Al9Si2O16(BO3) in Cm by r2SCAN -> second-order elastic constant C46 5.7 GPa
AgCd2InS4 in Cm by r²SCAN+rVV10 -> second-order elastic constant C46 -0.5 GPa
InNpI6 in C2 by r²SCAN+rVV10 -> maximum spin moment within an atomic sphere 3.83 μ_B
magnesium iron iridium oxide Mg2FeIrO6 in R3, No. 146 by HSE06 -> maximum magnitude of the atomic-sphere moment μ(Fe) 3.93 μ_B, maximum magnitude of the atomic-sphere moment μ(Ir) 0.81 μ_B, maximum magnitude of the atomic-sphere moment μ(O) 0.17 μ_B
K2SrP2O6 in C2/m, No. 12 by r²SCAN + spin-orbit coupling -> spin splitting of the valence band 0.00 meV, valence-band linear Rashba/Dresselhaus spin-splitting coefficient 0.00 eV Å, conduction-electron spin splitting 0.00 meV, CB spin-splitting coefficient α 0.00 eV Å
Y5Au2 in C2/c by r2SCAN -> enthalpy of formation -0.6 eV atom⁻¹
Ba3P2Se8 in P-3m1 by r²SCAN+rVV10 -> B/G 1.97, longitudinal wave velocity 3.49 km/s, transverse acoustic velocity 1.92 km/s, average speed of sound 2.14 km/s, Debye temperature T_D 207 K, minimal lattice thermal conductivity (k_min) 0.43 W/m-K
CdReO4Cl in C2/m, No. 12 by r2SCAN -> electron band mass 4.60 m0
Sr-Zn-In compound Sr2Zn2In in Cmmm, No. 65 by r2SCAN -> hyperbolic window width 0.00 eV, mean imaginary dielectric constant ε₂ due to interband transitions at wavelengths of 800 to 2500 nm 34
manganese gallium selenide MnGa2Se4 in I-42m, No. 121 by r2SCAN -> mean Bader effective charge Q_B of Mn 1.12 e, mean Bader effective charge Q_B of Ga 1.08 e, mean Bader effective charge Q_B of Se -0.82 e
Sn2IF3 in Cmcm, No. 63 by r2SCAN -> second-order elastic constant C44 9.8 GPa, second-order elastic constant C55 13.1 GPa, second-order elastic constant C66 3.6 GPa
lanthanum manganese indium sulfide LaMnInS3 in Pnma, No. 62 by r2SCAN -> mean Bader effective charge Q_B of La 1.93 e, mean Bader effective charge Q_B of Mn 1.16 e, mean Bader effective charge Q_B of In 0.67 e, mean Bader effective charge Q_B of S -1.25 e
Mn2WSi in P4/mmm by r2SCAN -> V_zz(Mn) -4.87 ×10²¹ V/m², η_Q(Mn) 0.00, unsigned quadrupole coupling constant (QCC) of Mn 38.9 MHz, highest NQR transition frequency for Mn 11.7 MHz, V_zz(W) 17.4 ×10²¹ V/m², η_Q(W) 0.00
Mg-Zn-Ga compound MgZnGa5 in P4/mmm, No. 123 by r2SCAN -> R(450 nm) 86 %, R(550 nm) 83 %, R(633 nm) 83 %, R(650 nm) 83 %
C5H9N3 in P212121 by r²SCAN+rVV10 shifted to the HSE06 gap -> direct absorption onset at α = 1 μm⁻¹ 5.23 eV, calculated absorption threshold measured from the band-gap energy 0.12 eV, direct absorption onset at α = 10 μm⁻¹ 5.27 eV, α_dir(589 nm) 0.00 per μm, η_max of an ideal 0.5 μm thick solar cell (direct transitions only) 0.0 %
MgTi2Ni2 in P4/mbm by r2SCAN -> Ti 3d electron count per atom (filled states) 3.1, E_F-referenced center of mass of the occupied Ti 3d partial DOS -1.94 eV, Ni 3d electron count per atom (filled states) 8.8, E_F-referenced center of mass of the occupied Ni 3d partial DOS -2.46 eV